At the r2SCAN meta-GGA level, an O atom (bonded to 3 In; 3.92 Å from the defect) at interstitial H (charge -1; as a hydroxyl; nearest metals Ga at 2.2 Å, Zn at 2.2 Å, Ga at 2.5 Å, Zn at 2.6 Å and In at 3.1 Å) in amorphous In-Ga-Zn oxide (In:Ga:Zn = 4:2:3) (remark: not checked against measurements; a learned potential made the glass; metals trap two of the electrons, and in HSE06 such forms are almost never as stable as charge +1; includes a lasting rearrangement of the glass; without the cell's charged background, about 0.2 eV higher per unit of positive charge; with the core hole its sign may differ) shows an O 1s binding energy shift without final-state effects, relative to the O average in the defect-free film of -0.37 eV and an initial-state O 1s core-level binding energy shift relative to the same atom in the defect-free structure of -0.21 eV. At the r2SCAN meta-GGA level, an O atom (bonded to 4 In; to 3 In without the defect; 3.78 Å from the defect) at an O vacancy (charge +2; the missing O was bonded to 4 In; nearest metals In at 2.2 Å, In at 2.3 Å, In at 2.3 Å, In at 2.7 Å and In at 3.6 Å) in In2O3 in the amorphous state (remark: not checked against measurements; a learned potential made the glass; includes a lasting rearrangement of the glass; without the cell's charged background, about 0.2 eV higher per unit of positive charge; with the core hole its sign may differ) shows an O 1s binding energy shift without final-state effects, relative to the O average in the defect-free film of -0.03 eV and an initial-state O 1s core-level binding energy shift relative to the same atom in the defect-free structure of 0.03 eV. According to r2SCAN meta-GGA, an O atom (bonded to 2 Ga and 1 Zn; 3.11 Å from the defect) at an O vacancy (charge 0; the missing O was bonded to 2 Ga and 1 Zn; nearest metals Zn at 1.6 Å, Ga at 1.8 Å, Ga at 1.8 Å, Zn at 3.2 Å and In at 3.4 Å) in a-InGaZnO4 model prepared by cooling at 270 K/ps (remark: not checked against measurements; a learned potential made the glass; with the core hole its sign may differ) has an O 1s binding energy shift without final-state effects, relative to the O average in the defect-free film of 0.34 eV and an initial-state O 1s core-level binding energy shift relative to the same atom in the defect-free structure of 0.12 eV. According to r2SCAN meta-GGA, an O atom (bonded to 3 In and 1 Zn; 2.98 Å from the defect) at an O vacancy holding two H (charge 0; as two H on metals; the missing O was bonded to 2 In and 1 Zn; nearest metals In at 2.1 Å, In at 2.1 Å, Zn at 2.2 Å, In at 3.2 Å and Zn at 3.2 Å) in amorphous 5:1:3 indium-gallium-zinc oxide (remark: not checked against measurements; a learned potential made the glass; with the core hole its sign may differ) has an O 1s binding energy shift without final-state effects, relative to the O average in the defect-free film of 0.52 eV and an initial-state O 1s core-level binding energy shift relative to the same atom in the defect-free structure of -0.53 eV. At the r2SCAN meta-GGA level, an O atom (bonded to 1 In and 2 Ga; 3.42 Å from the defect) at interstitial H (charge -1; as H on metal; nearest metals Ga at 1.6 Å, Ga at 2.6 Å, Ga at 3.1 Å, Ga at 3.2 Å and Ga at 3.3 Å) in amorphous indium gallium oxide with an atomic In:Ga ratio of 1:5 (remark: not checked against measurements; a learned potential made the glass; usually not the lowest form at this charge; without the cell's charged background, about 0.2 eV higher per unit of positive charge; with the core hole its sign may differ) shows an O 1s binding energy shift without final-state effects, relative to the O average in the defect-free film of 0.24 eV and an initial-state O 1s core-level binding energy shift relative to the same atom in the defect-free structure of -0.08 eV. According to r2SCAN meta-GGA, an O atom (bonded to 1 Ga and 2 Zn; 3.34 Å from the defect) at an O vacancy holding two H (charge +2; as one H on metal and a hydroxyl; the missing O was bonded to 2 In and 2 Zn; nearest metals Zn at 1.8 Å, In at 2.1 Å, In at 2.4 Å, Zn at 3.0 Å and Ga at 3.4 Å) in amorphous 1:1:2 indium-gallium-zinc oxide (remark: not checked against measurements; a learned potential made the glass; without the cell's charged background, about 0.2 eV higher per unit of positive charge; with the core hole its sign may differ) has an O 1s binding energy shift without final-state effects, relative to the O average in the defect-free film of -0.09 eV and an initial-state O 1s core-level binding energy shift relative to the same atom in the defect-free structure of 0.20 eV. According to r2SCAN meta-GGA, an O atom (bonded to 3 In and 1 Zn; 3.11 Å from the defect) at an O vacancy holding one H (charge -1; as H on metal; the missing O was bonded to 4 Zn; nearest metals Zn at 1.5 Å, Zn at 1.7 Å, In at 2.1 Å, Zn at 2.7 Å and Zn at 3.3 Å) in amorphous 1:1:4 indium-gallium-zinc oxide (remark: not checked against measurements; a learned potential made the glass; it may ionize in a larger cell; metals trap two of the electrons, and in HSE06 such forms are almost never as stable as charge +1; without the cell's charged background, about 0.2 eV higher per unit of positive charge; with the core hole its sign may differ) has an O 1s binding energy shift without final-state effects, relative to the O average in the defect-free film of -0.19 eV and an initial-state O 1s core-level binding energy shift relative to the same atom in the defect-free structure of -0.07 eV. According to r2SCAN meta-GGA, an O atom (bonded to 1 In and 2 Ga; 3.64 Å from the defect) (the higher in shift of 2 such) at interstitial H (charge -1; as a hydroxyl; nearest metals Ga at 2.5 Å, Ga at 2.6 Å, Zn at 2.6 Å, In at 2.8 Å and Ga at 2.8 Å) in amorphous 1:2:1 indium-gallium-zinc oxide (remark: not checked against measurements; a learned potential made the glass; it may ionize in a larger cell; metals trap two of the electrons, and in HSE06 such forms are almost never as stable as charge +1; without the cell's charged background, about 0.2 eV higher per unit of positive charge; with the core hole its sign may differ) has an O 1s binding energy shift without final-state effects, relative to the O average in the defect-free film of 0.15 eV and an initial-state O 1s core-level binding energy shift relative to the same atom in the defect-free structure of -0.04 eV. At the r2SCAN meta-GGA level, an O atom (bonded to 1 In, 2 Ga and 1 Zn; to 1 In, 1 Ga and 1 Zn without the defect; 3.85 Å from the defect) at an O vacancy (charge +2; the missing O was bonded to 1 In and 2 Ga; nearest metals Ga at 2.2 Å, In at 2.6 Å, Ga at 3.0 Å, Zn at 3.4 Å and In at 3.5 Å) in amorphous 1:3:2 indium-gallium-zinc oxide (remark: not checked against measurements; a learned potential made the glass; includes a lasting rearrangement of the glass; without the cell's charged background, about 0.2 eV higher per unit of positive charge; with the core hole its sign may differ) shows an O 1s binding energy shift without final-state effects, relative to the O average in the defect-free film of -0.01 eV and an initial-state O 1s core-level binding energy shift relative to the same atom in the defect-free structure of 0.11 eV. At the r2SCAN meta-GGA level, an O atom (bonded to 2 In, 1 Ga and 1 Zn; 3.84 Å from the defect) at an O vacancy holding two H (charge 0; as two H on metals; the missing O was bonded to 3 In and 1 Ga; nearest metals In at 2.2 Å, In at 2.2 Å, In at 2.2 Å, Ga at 2.3 Å and In at 3.1 Å) in amorphous In-Ga-Zn oxide (In:Ga:Zn = 4:1:1) (remark: not checked against measurements; a learned potential made the glass; with the core hole its sign may differ) shows an O 1s binding energy shift without final-state effects, relative to the O average in the defect-free film of 0.17 eV and an initial-state O 1s core-level binding energy shift relative to the same atom in the defect-free structure of 0.05 eV. According to r2SCAN meta-GGA, an O atom (bonded to 3 In and 1 Zn; 2.99 Å from the defect) at an O vacancy holding two H (charge +2; as one H on metal and a hydroxyl; the missing O was bonded to 4 In and 1 Zn; nearest metals Zn at 2.0 Å, In at 2.3 Å, In at 2.6 Å, In at 2.7 Å and In at 2.8 Å) in amorphous indium zinc oxide with an atomic In:Zn ratio of 5:1 (remark: not checked against measurements; a learned potential made the glass; without the cell's charged background, about 0.2 eV higher per unit of positive charge; with the core hole its sign may differ) has an O 1s binding energy shift without final-state effects, relative to the O average in the defect-free film of 0.29 eV and an initial-state O 1s core-level binding energy shift relative to the same atom in the defect-free structure of -0.04 eV. At the r2SCAN meta-GGA level, an O atom (bonded to 3 In and 1 Ga; to 2 In and 1 Ga without the defect; 2.98 Å from the defect) at an O vacancy holding two H (charge 0; as two H on metals; the missing O was bonded to 1 In and 2 Ga; nearest metals Ga at 1.9 Å, Ga at 2.0 Å, In at 2.2 Å, In at 3.2 Å and Ga at 3.2 Å) in amorphous indium gallium oxide with an atomic In:Ga ratio of 1:1 (remark: not checked against measurements; a learned potential made the glass; with the core hole its sign may differ) shows an O 1s binding energy shift without final-state effects, relative to the O average in the defect-free film of 0.14 eV and an initial-state O 1s core-level binding energy shift relative to the same atom in the defect-free structure of 0.25 eV. At the r2SCAN meta-GGA level, an O atom (bonded to 3 In and 1 Zn; 2.55 Å from the defect) at interstitial H (charge +1; as a hydroxyl; nearest metals In at 2.5 Å, In at 2.7 Å, In at 2.7 Å, In at 2.9 Å and Ga at 2.9 Å) in amorphous 3:2:1 indium-gallium-zinc oxide (remark: not checked against measurements; a learned potential made the glass; without the cell's charged background, about 0.2 eV higher per unit of positive charge; with the core hole its sign may differ) shows an O 1s binding energy shift without final-state effects, relative to the O average in the defect-free film of -0.08 eV and an initial-state O 1s core-level binding energy shift relative to the same atom in the defect-free structure of 0.01 eV. According to r2SCAN meta-GGA, an O atom (bonded to 1 In and 2 Zn; to 1 In and 3 Zn without the defect; 3.06 Å from the defect) at an O vacancy holding two H (charge +2; as one H on metal and a hydroxyl; the missing O was bonded to 3 In and 1 Zn; nearest metals Zn at 2.1 Å, In at 2.1 Å, In at 2.2 Å, In at 2.7 Å and Zn at 2.8 Å) in amorphous In-Zn oxide (In:Zn = 1:3) (remark: not checked against measurements; a learned potential made the glass; without the cell's charged background, about 0.2 eV higher per unit of positive charge; with the core hole its sign may differ) has an O 1s binding energy shift without final-state effects, relative to the O average in the defect-free film of -0.09 eV and an initial-state O 1s core-level binding energy shift relative to the same atom in the defect-free structure of -0.06 eV. According to r2SCAN meta-GGA, an O vacancy (charge +2) in amorphous In-Ga oxide (In:Ga = 3:1) (remark: not checked against measurements; a learned potential made the glass; without the cell's charged background, about 0.2 eV higher per unit of positive charge; with the core hole its sign may differ; some sites include a lasting rearrangement of the glass) has a defect-induced change in the average initial-state 1s binding energy of the same oxygen atoms within 4 Å of the defect (mean across 16 sites) of 0.16 eV, an initial-state O 1s core-level shift (CLS) in binding energy, averaged over O within a 4 Å radius of the defect versus the same atoms in the pristine host, lowest among 16 defect sites of -0.11 eV and an initial-state O 1s core-level shift (CLS) in binding energy, averaged over O within a 4 Å radius of the defect versus the same atoms in the pristine host, highest among 16 defect sites of 0.33 eV. At the r2SCAN meta-GGA level, an O atom (bonded to 4 In; 3.41 Å from the defect) at an O vacancy (charge 0; the missing O was bonded to 4 In; nearest metals In at 1.9 Å, In at 2.1 Å, In at 2.3 Å, In at 2.3 Å and In at 3.4 Å) in amorphous 10:1:1 indium-gallium-zinc oxide (remark: not checked against measurements; a learned potential made the glass; with the core hole its sign may differ) shows an O 1s binding energy shift without final-state effects, relative to the O average in the defect-free film of -0.12 eV and an initial-state O 1s core-level binding energy shift relative to the same atom in the defect-free structure of -0.09 eV. According to r2SCAN meta-GGA, an O atom (bonded to 3 In; 2.70 Å from the defect) at interstitial H (charge -1; as H on metal; nearest metals In at 1.9 Å, In at 1.9 Å, In at 2.8 Å, In at 3.0 Å and In at 3.3 Å) in amorphous indium gallium oxide with an atomic In:Ga ratio of 2:1 (remark: not checked against measurements; a learned potential made the glass; usually not the lowest form at this charge; includes a lasting rearrangement of the glass; without the cell's charged background, about 0.2 eV higher per unit of positive charge; with the core hole its sign may differ) has an O 1s binding energy shift without final-state effects, relative to the O average in the defect-free film of -0.06 eV and an initial-state O 1s core-level binding energy shift relative to the same atom in the defect-free structure of -0.18 eV. At the r2SCAN meta-GGA level, an O atom (neighbours In at 2.04 Å (which has 6 O), In at 2.08 Å (6 O), In at 2.19 Å (6 O)) in amorphous 3:1:2 indium-gallium-zinc oxide (quenched, defect-free, sample ID 7) (remark: not checked against measurements; a learned potential made the glass) shows an O 1s binding energy shift without final-state effects, relative to the O average in the defect-free film of -0.34 eV.